Calculated properties

C on O's site next to C on O's site in HfO2 [Pca21] (charge -1, spin 1/2, on the O site with 4 Hf at a mean 2.18 Å and the O site with 4 Hf at a mean 2.18 Å, about C1 symmetry, nucleus: Hf with 6 O at 2.04 to 2.26 Å and 1 C at 2.45 Å, 3.55 Å from the atom with the most spin, mean of 2 alike) was studied in r2SCAN on HSE06 geometries (remark: hardly checked against measurements for such a metal; the electron may be partly the host's own; the orbital term is left out, and may be large; the isotropic part lacks core polarization), where its ¹⁷⁷Hf isotropic hyperfine parameter a_iso equals 80.1 MHz and its axial part (A∥ − A_iso)/2 of the ¹⁷⁷Hf hyperfine tensor equals 5.31 MHz.